Simulation summary

1. Li2BaSnS4 [I-42m]: DD-RSH-CAM with spin-orbit coupling theoretical energy gap 4.45 eV [measured: band gap = 3.07 eV (tetragonal)]
2. Ba3In4Bi4 [Immm, no. 71], neutral vacant In site (VIn): r²SCAN+rVV10 ΔM_tot per vacancy 0.00 μB